First-principles data

* Fe₂La₃N₃P₂(100) (I4/mmm), 3.8 Å film: HISS computed bandgap 0.0 eV
* Cs2HgClBr3 (Immm), (100) surface, 10.9 Å film: DFT (r2SCAN) EA 3.8 eV
* Zn₃Zr (Pm-3m): hybrid DFT (HSE06) density of electronic states g(E) within roughly 0.4 eV on either side of the Fermi level 0.521 states/eV per atom
* K4Li2AsSb (Amm2): DFT (PBEsol) V/N 32 Å³ per atom
* ordered TiTa₀.₅Nb₀.₅Al₆ (P4/mmm), substitutional Hg on the Al site (next to 8 Al and 4 Nb), 4.17% Hg: DFT (r2SCAN) cell length a 3.852 Å, lattice constant c 17.20 Å, average distance from the impurity site to the 12 nearest atoms 2.857 Å, relative change in volume per atom 1.749 %
* HfO₉Sr₃V₂ (P-3m1), neutral O vacancy (next to 2 V), 30-atom cell: DFT (r2SCAN) mean outward displacement of first-shell atoms from the defect site 0.081 Å, greatest distance moved by any host atom 0.268 Å
* CaCu₂Ga₃ (P6/mmm), substitutional Pt on the Cu site, 1 in 12: hybrid DFT (HSE06) density of electronic states g(E) within roughly 0.4 eV on either side of the Fermi level 0.230 states/eV per atom
* NbTi₂ (I4/mmm): r²SCAN+SOC V/N 17 Å³ per atom